Computed values

orthorhombic InGeGaTe3 (space group Fmm2) was studied in HISS, where its calculated Eg equals 0.00 eV.
Within HSE12s, B substituting for C (site 3 of 5) in WTi2Si2C5 (space group R3m) (1 in 20) is found to have a near-Fermi-level density of states (DOS, window half-width ≈ 0.4 eV) of 0.132 states/eV per atom.
Within DFT-r2SCAN, a neutral vacant arsenic site (Va_As) in rhombohedral thallium arsenic selenide (space group R3m) (calculated in a cell of 28 atoms) (remark: doubtful) is found to have a total magnetic moment per cell of 0.341 μ_B and a largest single-site spin moment (m_max) of 0.048 μ_B.
A nanosheet of monoclinic SnTeS4 (space group C2/m) (3L) was studied in rVV10, where its hole eff. mass (directional harmonic avg.) equals 0.593 m0.
A phosphorus-for-oxygen substitution (P_O) (2-fold site) in rhombohedral NaBiHf2O6 (space group R3) (sublattice concentration 1/18) was studied in DFT-r2SCAN, where its total magnetic moment per cell equals 1 μ_B and its largest single-site spin moment (m_max) equals 0.560 μ_B.
Within r2SCAN+D3(BJ)-ATM, a hydrogen-for-oxygen substitution (H_O) in tetragonal strontium molybdate (2.5% H substitution) is found to have a total magnetic moment per cell of 1 μ_B.
tetragonal Hf4PdCu (space group P4/mmm) was studied in DFT-HSE06, where its near-Fermi-level density of states (DOS, window half-width ≈ 0.4 eV) equals 0.535 states/eV per atom.
A neutral Fe vacancy in Fe3Ir (space group R-3m) (32-atom cell, Fe-rich) was studied in MACE-MPA-0 (machine-learned potential), where its formation energy equals 1.76 eV.
orthorhombic NbCuSn (space group Pnma) was studied in BLYP (remark: doubtful: it includes the strain energy of another functional's geometry), where its E_f equals 0.23 eV/atom.
orthorhombic GeSi3 (001) (space group Pmmn) (5.5 Å slab, dangling bonds saturated with H) was studied in DFT-HSE06, where its calculated direct gap Eg,dir equals 2.725 eV.
A neutral vacant zirconium site (Va_Zr) in hexagonal ScZrPd4Ga2 (space group P-6m2) (32-atom cell, μi = μi(pure element)) was studied in DFT-r2SCAN, where its formation energy equals 3.38 eV.
Within OFR2, monoclinic Pt2Ni3CuAl6 (space group Cm) is found to have a near-Fermi-level density of states (DOS, window half-width ≈ 0.4 eV) of 0.315 states/eV per atom.
RhBiS2 (space group R-3m) was studied in r2SCAN+SOC, where its near-Fermi-level density of states (DOS, window half-width ≈ 0.4 eV) equals 0.245 states/eV per atom.
Within r2SCAN+D3(BJ), triclinic Bi3SbP4S4 (space group P1) (remark: doubtful: the reference from which the result counts may be unsound) is found to have a mixing enthalpy with respect to P1 SbPS and P1 BiPS of -9.717 meV atom⁻¹.
Within DFT (LDA), a neutral vacant indium site (Va_In) in cubic Ti6PdIn (space group Pm-3) (32-atom cell, μi = μi(pure element)) (remark: doubtful: it includes the strain energy of another functional's geometry) is found to have a formation energy of 3.91 eV.
Within DFT-PBEsol, monoclinic Sc4SbTeSeS (space group P2/m) is found to have a near-Fermi-level density of states (DOS, window half-width ≈ 0.4 eV) of 0.482 states/eV per atom, a G_VRH of 48.65 GPa, an E_Hill of 122.1 GPa, a highest Γ-point phonon frequency of the simulation cell of 327.7 1/cm, a mixing enthalpy with respect to P2/m Sc4SbTeSe2 and P2/m Sc4SbTeS2 of -5.266 meV atom⁻¹ and an isotropic Poisson ratio (VRH) of 0.255.
A neutral Hf-on-Nb antisite in HfNb2B4 (space group Immm) (35-atom cell) was studied in DFT-PBEsol, where its near-Fermi-level density of states (DOS, window half-width ≈ 0.4 eV) equals 0.164 states/eV per atom.
Within DFT-HSE06, a neutral zirconium-on-lead antisite (Zr_Pb) in rhombohedral PbAl2ZrO6 (space group R3) (calculated in a cell of 70 atoms) is found to have a calculated maximum bandgap in the neighbourhood of the Fermi energy of 3.570 eV, a calculated E_gap (HOMO-LUMO) of 0.362 eV, a total magnetic moment per cell of 2 μ_B and a largest single-site spin moment (m_max) of 0.597 μ_B.
Within DFT-PBEsol, hexagonal GdAgIn (space group P-62m) is found to have a unit-cell edge length a of 7.674 Å, a unit-cell parameter c of 4.044 Å, a theoretical density of 9.178 g/cm³, a mean nearest-neighbour distance of 2.925 Å and an avg. distance from Gd to its 11 NNs of 3.239 Å.
An indium-for-aluminum substitution (In_Al) in trigonal Rb2LiAlF6 (space group P-3m1) (sublattice concentration 1/6) was studied in DFT-HSE06 (remark: doubtful: it includes the strain energy of another functional's geometry), where its ΔE_sub equals 5.06 eV.
hexagonal Zr3Ir2PdAl3 (space group P-62m) was studied in DFT-r2SCAN, where its E_f equals -0.98 eV/atom.
trigonal SnSi5C2Ge4 (space group P3m1) was studied in BLYP, where its near-Fermi-level density of states (DOS, window half-width ≈ 0.4 eV) equals 0.074 states/eV per atom.
The (101) surface of AgAlSe2 (space group P42/m) (12.9 Å film) was studied in SevenNet-l3i5 (machine-learned potential), where its γ_surf equals 0.28 J/m^2.
orthorhombic HfPdAu2 (001) (space group Pmmn) (d_slab = 20.0 Å) was studied in DFT (LDA), where its near-Fermi-level density of states (DOS, window half-width ≈ 0.2 eV) equals 0.470 states/eV per atom.